ScInGaN$_{3}$ (scandium indium gallium nitride) [P3m1, no. 156], under biaxial strain of -0.8% in the (10$\bar{1}$0) plane
functional: PBE
elastic strain energy: 1.605 meV atom⁻¹
mean biaxial stress (tension positive): -2.820 GPa

ZnGaPS [R3m, no. 160], (0001) biaxial strain, ε$_{∥}$ = -1.5%, ε$_{⊥}$ = 0
functional: LDA
elastic strain energy: 6.311 meV atom⁻¹
mean biaxial stress (tension positive): -3.487 GPa

hexagonal-diamond Ge, under biaxial strain of +3.6% in the (10$\bar{1}$0) plane
functional: PET-OMat-S (machine-learned potential)
elastic strain energy: 22.59 meV atom⁻¹
mean biaxial stress (tension positive): 4.064 GPa

Hf2Ni2Sn [P4/mbm], +1.5% uniaxial strain along [100]
functional: PET-MAD-S 1.6 (machine-learned potential)
elastic strain energy: 1.479 meV atom⁻¹
uniaxial stress (+ tensile, − compressive): 1.899 GPa

SnGe$_{3}$ (tin germanide) [R3m, no. 160], uniaxial ε_[11$\bar{2}$0] = -1.5%, ε$_{⊥}$ = 0
functional: MACE-MPA-0 (machine-learned potential)
elastic strain energy: 1.880 meV atom⁻¹
uniaxial stress (+ tensile, − compressive): -1.567 GPa

intermetallic Mn$_{3}$FeNi$_{12}$ [P4/mmm, no. 123], under biaxial strain of +1.5% in the (001) plane
functional: MEAM (force field)
elastic strain energy: 3.426 meV atom⁻¹
mean biaxial stress (tension positive): 3.171 GPa

15R-ZnS [R3m, no. 160], uniaxially strained by +1% along [1$\bar{1}$00]
functional: SevenNet-0 (machine-learned potential)
elastic strain energy: 0.540 meV atom⁻¹
uniaxial stress (+ tensile, − compressive): 0.857 GPa

Rb$_{3}$Ge$_{3}$Br$_{2}$ClI$_{6}$ [Cm, no. 8], under biaxial strain of +1.5% in the (001) plane
functional: MACE-MPA-0+D3(BJ) (machine-learned potential)
elastic strain energy: 1.210 meV atom⁻¹
mean biaxial stress (tension positive): 0.322 GPa

WMo$_{3}$O$_{12}$ (tungsten molybdenum oxide) [Pm, no. 6], (001) biaxial strain, ε$_{∥}$ = +2.4%, ε$_{⊥}$ = 0
functional: rVV10
elastic strain energy: 11.78 meV atom⁻¹
mean biaxial stress (tension positive): 5.537 GPa

HfSTe, atomically thin sheet, biaxial strain ε$_{∥}$ = -1.2%
functional: PET-MAD-S 1.6 (machine-learned potential)
elastic strain energy: 3.241 meV atom⁻¹
average in-plane stress (tensile positive): -1.050 N/m

hexagonal close-packed Pd, shear strain of +6.75% between the [1$\bar{1}$00] and [0001] directions
functional: CHGNet 0.3.0 (machine-learned potential)
elastic strain energy: 4.840 meV atom⁻¹
τ$_{shear}$: 1.404 GPa

Pt3Pd3GeSi2 [Amm2], +1.2% biaxial strain in the (001) plane
functional: PET-OMat-S (machine-learned potential)
elastic strain energy: 1.226 meV atom⁻¹
mean biaxial stress (tension positive): 1.029 GPa

Pt2Ru2GeSi3 [Pm], +3% biaxial strain in the (001) plane
functional: PBE
elastic strain energy: 22.60 meV atom⁻¹
mean biaxial stress (tension positive): 7.867 GPa

GeTiO$_{4}$ [P312, no. 149], under biaxial strain of +1% in the (0001) plane
functional: r2SCAN
elastic strain energy: -0.021 meV atom⁻¹
mean biaxial stress (tension positive): 0.232 GPa

Ga$_{6}$P$_{5}$As [Pmm2, no. 25], under biaxial strain of +1.6% in the (100) plane
functional: GFN1-xTB (tight binding)
elastic strain energy: 4.850 meV atom⁻¹
mean biaxial stress (tension positive): 2.112 GPa

ZnAl2O4 spinel [Fd-3m], -2.4% uniaxial strain along [001]
functional: MACE-MPA-0 (machine-learned potential)
elastic strain energy: 3.032 meV atom⁻¹
uniaxial stress (+ tensile, − compressive): -4.052 GPa

intermetallic Ti$_{2}$CuAl [Pmmm, no. 47], shear strain of +1.5% between the [001] and [100] directions
functional: SevenNet-l3i5 (machine-learned potential)
elastic strain energy: 0.296 meV atom⁻¹
τ$_{shear}$: 0.418 GPa

MoReS$_{2}$Se$_{2}$, atomically thin sheet, biaxial strain ε$_{∥}$ = -1.6%
functional: PET-OMat-S (machine-learned potential)
elastic strain energy: 5.610 meV atom⁻¹
average in-plane stress (tensile positive): -1.997 N/m

Ga$_{2}$Al$_{3}$Sb$_{5}$ (gallium aluminum antimonide) [Cm, no. 8], under biaxial strain of -1.5% in the (001) plane
functional: PET-OMat-S (machine-learned potential)
elastic strain energy: 3.893 meV atom⁻¹
mean biaxial stress (tension positive): -1.392 GPa

Fe7CoNi6 [P4/mmm], +2.4% uniaxial strain along [001], other dimensions held
functional: MACE-MPA-0 (machine-learned potential)
elastic strain energy: 5.572 meV atom⁻¹
uniaxial stress (+ tensile, − compressive): 6.433 GPa

CuGa$_{2}$Al$_{3}$O$_{8}$ (copper gallium aluminum oxide) [Cm, no. 8], shear strain of +3.38% between the [001] and [010] directions
functional: PBE
elastic strain energy: 2.547 meV atom⁻¹
τ$_{shear}$: 2.170 GPa

YAlO$_{3}$ (yttrium aluminum oxide) [R$\bar{3}$c, no. 167], uniaxially strained by +1.5% along [0001]
functional: PBEsol
elastic strain energy: 2.185 meV atom⁻¹
uniaxial stress (+ tensile, − compressive): 4.898 GPa

TiO$_{2}$-II [Pbcn, no. 60], uniaxial ε_[001] = +1.6%, ε$_{⊥}$ = 0
functional: MACE-MPA-0 (machine-learned potential)
elastic strain energy: 2.780 meV atom⁻¹
uniaxial stress (+ tensile, − compressive): 5.232 GPa

CdPSe$_{3}$, atomically thin sheet, biaxial strain ε$_{∥}$ = +2%
functional: r2SCAN
remark: doubtful
elastic strain energy: 6.065 meV atom⁻¹
average in-plane stress (tensile positive): 1.363 N/m